Task: estimate the DFT-r2SCAN result for tetragonal Pr3Ru2O8 (space group P4/mmm, #123).
Answer: shear modulus G 66 GPa and tensile modulus 171 GPa

Q: What does r2SCAN+rVV10 give for orthorhombic tetraphosphorus nonaoxide (P4O9) (space group Pnma, #62)?
A: The shear modulus G is 28 GPa and the tensile modulus is 67.3 GPa.

Q: What does DFT-r2SCAN give for Al2O3 (space group Pna21)?
A: The shear modulus G is 117 GPa and the tensile modulus is 298 GPa.
When Al2O3 (R-3c) is measured, the Young's modulus is 379 GPa (FP alumina fibre). When Al2O3 (phase not stated) is measured, the shear modulus is 155 GPa (300 K).

Task: estimate the DFT-r2SCAN result for triclinic Ca10Al6Si13N30 (space group P1, #1).
Answer: shear modulus G 97 GPa and tensile modulus 244 GPa

Task: estimate the r2SCAN+rVV10 result for CsCuTe4 (space group P213).
Answer: shear modulus G 5 GPa and tensile modulus 13 GPa

Q: What does DFT-PBEsol give for Mn2MoGe (space group Fm-3m)?
A: The shear modulus G is 106 GPa and the tensile modulus is 281 GPa.

Q: What does DFT-r2SCAN give for monoclinic LiFeGe (space group P2_1/m, #11)?
A: The shear modulus G is 40 GPa and the tensile modulus is 98 GPa.

Q: What does DFT-r2SCAN give for beta-FeB (space group Pnma)?
A: The shear modulus G is 165 GPa and the tensile modulus is 401 GPa.
Experiment gives it a Young's modulus of 343 GPa (298 K).

Task: estimate the r2SCAN+U result for Ca2V3O8 (space group C2/m).
Answer: shear modulus G 58 GPa and tensile modulus 151 GPa

Q: What does DFT-r2SCAN give for W2MnB2 (space group P4/mbm)?
A: The shear modulus G is 208 GPa and the tensile modulus is 511 GPa.

Task: estimate the DFT-PBEsol result for tetragonal Hf3V8Mn (space group P-4m2, #115).
Answer: shear modulus G 23 GPa and tensile modulus 66 GPa

Q: What does DFT-r2SCAN give for orthorhombic MgNb4FeGa18 (space group Cmmm, #65)?
A: The shear modulus G is 55 GPa and the tensile modulus is 142 GPa.

Task: estimate the DFT-r2SCAN result for orthorhombic LaY2PdAl3Si2 (space group Amm2, #38).
Answer: shear modulus G 54 GPa and tensile modulus 135 GPa

Task: estimate the DFT-r2SCAN result for rhombohedral Mg4VO5 (space group R-3m, #166).
Answer: shear modulus G 130 GPa and tensile modulus 310 GPa

Task: estimate the DFT-r2SCAN result for rhombohedral PbHgO3 (space group R-3, #148).
Answer: shear modulus G 20 GPa and tensile modulus 56 GPa

Task: estimate the DFT-r2SCAN result for monoclinic Cr3Te4 (space group C2/m, #12).
Answer: shear modulus G 29 GPa and tensile modulus 73 GPa

Task: estimate the DFT-r2SCAN result for trigonal CaRu2O6 (space group P-31m, #162).
Answer: shear modulus G 49 GPa and tensile modulus 129 GPa

Task: estimate the DFT-r2SCAN result for CoOF (space group Pmn21).
Answer: shear modulus G 67 GPa and tensile modulus 177 GPa

Task: estimate the r2SCAN+rVV10 result for monoclinic MnGaAlTe3Se (space group P2, #3).
Answer: shear modulus G 19 GPa and tensile modulus 48 GPa

Task: estimate the DFT-r2SCAN result for cubic CaCu3Ge4O12 (space group Im-3, #204).
Answer: shear modulus G 140 GPa and tensile modulus 350 GPa

Task: estimate the DFT-r2SCAN result for monoclinic NaLaRu3OsAs4 (space group P2, #3).
Answer: shear modulus G 38 GPa and tensile modulus 98 GPa

Task: estimate the DFT-r2SCAN result for orthorhombic Li2GeIrO6 (space group P222_1, #17).
Answer: shear modulus G 72 GPa and tensile modulus 183 GPa

Task: estimate the r2SCAN+rVV10 result for triclinic Y4TiF16 (space group P-1, #2).
Answer: shear modulus G 19.6 GPa and tensile modulus 50.9 GPa

Task: estimate the r2SCAN+rVV10 result for tetragonal Ca8FeBi3ON2 (space group P4/mmm, #123).
Answer: shear modulus G 43.9 GPa and tensile modulus 105 GPa